First-principles data

DFT-PBEsol run on Al₃RuTa₂(10-10) slab (P6₃/mmc, hexagonal), 4.4 Å thick film finished: density of states N(E) averaged over approximately EF ± 0.2 eV = 0.630 states/eV per atom
r2SCAN+rVV10 run on ZrNiGe (P63mc) finished: density of states N(E) averaged over approximately EF ± 0.2 eV = 0.248 states/eV per atom
BEEF-vdW run on LaTa2Fe3 (P4/mmm) finished: density of states N(E) averaged over approximately EF ± 0.2 eV = 0.813 states/eV per atom
DFT-PBEsol run on YPt2Sn, (10-10) film, about 12 Å thick, with Ni for the outermost Pt finished: density of states N(E) averaged over approximately EF ± 0.2 eV = 0.537 states/eV per atom
r2SCAN+D3(BJ)-ATM run on SrCuZn2Ga (Imm2), (100) surface, 8.5 Å film finished: density of states N(E) averaged over approximately EF ± 0.2 eV = 0.544 states/eV per atom
DFT (LDA) run on IrRhPd (P-3m1), (10-10) surface, 4.7 Å film finished: density of states N(E) averaged over approximately EF ± 0.2 eV = 1.575 states/eV per atom
HISS run on Al₄RhY₂Ge₂(101) slab (I4/mmm, tetragonal), 8.1 Å thick film finished: density of states N(E) averaged over approximately EF ± 0.2 eV = 0.474 states/eV per atom
vdW-DF3-opt2 run on Ta2Ge (I4/mcm) finished: density of states N(E) averaged over approximately EF ± 0.2 eV = 0.601 states/eV per atom
DFT-PBEsol run on MnRhTe (F-43m), (110) surface, 10.7 Å film finished: density of states N(E) averaged over approximately EF ± 0.2 eV = 0.448 states/eV per atom, spin polarization near EF = 91.25 %, largest local spin magnetic moment μ_spin = 3.908 Bohr magnetons
mBEEF run on MoV₂Nb₈, (100) thin film, ca. 8 Å thick, in the ordered crystal's own setting finished: density of states N(E) averaged over approximately EF ± 0.2 eV = 1.281 states/eV per atom
DFT-HSE06 run on Ni₂WTi₃ (P4/mmm, tetragonal) finished: density of states N(E) averaged over approximately EF ± 0.2 eV = 0.703 states/eV per atom
HSEsol run on Ti₂ZrC₃(110) slab (I4/mmm, tetragonal), 8.9 Å thick film finished: density of states N(E) averaged over approximately EF ± 0.2 eV = 0.121 states/eV per atom
r2SCAN+SOC run on In₂Mg₂Sr₂Ba(11-20) slab (R-3m, rhombohedral), 13.0 Å thick film finished: density of states N(E) averaged over approximately EF ± 0.2 eV = 0.695 states/eV per atom
DFT-PBEsol run on BaPt₂GeBi(010) slab (P2₁/m, monoclinic), 7.0 Å thick film finished: density of states N(E) averaged over approximately EF ± 0.2 eV = 0.593 states/eV per atom
DFT-r2SCAN run on CrZn4 (I4/m), (110) surface, 4.2 Å film finished: density of states N(E) averaged over approximately EF ± 0.2 eV = 0.397 states/eV per atom, spin polarization near EF = 1.71 %, largest local spin magnetic moment μ_spin = 3.604 Bohr magnetons
DFT-PBEsol run on Pr2BiO2 (I4/mmm), (101) surface, 7.6 Å film finished: density of states N(E) averaged over approximately EF ± 0.2 eV = 2.546 states/eV per atom, largest local spin magnetic moment μ_spin = 1.812 Bohr magnetons
mBEEF run on RhMo₂Ta₃(010) slab (Cmmm, orthorhombic), 20.1 Å thick film finished: density of states N(E) averaged over approximately EF ± 0.2 eV = 0.673 states/eV per atom
DFT-r2SCAN run on CuNi₃Ti₂(11-20) slab (P-3m1, trigonal), 8.3 Å thick film finished: density of states N(E) averaged over approximately EF ± 0.2 eV = 0.853 states/eV per atom
DFT-PBEsol run on Pt₆Y₂Si(001) slab (C2/m, monoclinic), 11.7 Å thick film finished: density of states N(E) averaged over approximately EF ± 0.2 eV = 0.413 states/eV per atom
DFT-r2SCAN run on GaAuHf₄N₂(11-20) slab (P-6m2, hexagonal), 6.4 Å thick film finished: density of states N(E) averaged over approximately EF ± 0.2 eV = 0.556 states/eV per atom
DFT-HSE06 run on PdPtGe (I-4m2), (100) surface, 4.0 Å film (remark: doubtful) finished: density of states N(E) averaged over approximately EF ± 0.2 eV = 0.402 states/eV per atom
DFT-PBEsol run on RuWV (P4/nmm, tetragonal) finished: density of states N(E) averaged over approximately EF ± 0.2 eV = 0.714 states/eV per atom
DFT-PBEsol run on TaCrC₂ (P4/mmm, tetragonal) finished: density of states N(E) averaged over approximately EF ± 0.2 eV = 0.632 states/eV per atom, avg. Fermi velocity vF = 3.022 10⁵ m/s, spin polarization near EF = 48.39 %, shear modulus (VRH average) = 190.6 GPa, VRH-averaged elastic modulus E = 467.3 GPa, elastic stiffness c11 = 554.2 GPa
DFT-PBEsol run on CdNa₆Ge₂(010) slab (C2/m, monoclinic), 7.8 Å thick film finished: density of states N(E) averaged over approximately EF ± 0.2 eV = 0.408 states/eV per atom
PBEsol+SOC run on PtCo₂, (110) thin film, thickness ≈ 7 Å, indexed as {100} in the underlying cubic cell, Fe substituted for the outermost Co finished: density of states N(E) averaged over approximately EF ± 0.2 eV = 1.173 states/eV per atom, largest local spin magnetic moment μ_spin = 2.833 Bohr magnetons, largest magnitude of the atomic orbital moment μL = 0.096 Bohr magnetons
r2SCAN+D3(BJ) run on Sc₅S₂(100) slab (C2/c, monoclinic), 14.5 Å thick film finished: density of states N(E) averaged over approximately EF ± 0.2 eV = 0.974 states/eV per atom
vdW-DF-cx run on AgPd₂Zr(110) slab (P4/mmm, tetragonal), 9.7 Å thick film finished: density of states N(E) averaged over approximately EF ± 0.2 eV = 0.439 states/eV per atom
BEEF-vdW run on Ti2Rh3Cu, (10-10) film, about 7 Å thick ({211} on the underlying cubic axes) finished: density of states N(E) averaged over approximately EF ± 0.2 eV = 0.825 states/eV per atom
DFT-r2SCAN run on Mg5Y, (101) film, about 13 Å thick ({301} on the underlying tetragonal axes), with Ag for the outermost Mg finished: density of states N(E) averaged over approximately EF ± 0.2 eV = 0.620 states/eV per atom
MS0 run on Cu₆Pt(10-11) slab (R-3, rhombohedral), 12.9 Å thick film finished: density of states N(E) averaged over approximately EF ± 0.2 eV = 0.354 states/eV per atom
DFT-PBEsol run on BaLa3 (R-3m) finished: density of states N(E) averaged over approximately EF ± 0.2 eV = 1.580 states/eV per atom, avg. Fermi velocity vF = 2.855 10⁵ m/s, shear modulus (VRH average) = 13.91 GPa, VRH-averaged elastic modulus E = 34.04 GPa, elastic stiffness c11 = 45.19 GPa, elastic stiffness c12 = 11.55 GPa
DFT-PBEsol run on ZrYAs(100) slab (P4/nmm, tetragonal), 4.1 Å thick film finished: density of states N(E) averaged over approximately EF ± 0.2 eV = 1.708 states/eV per atom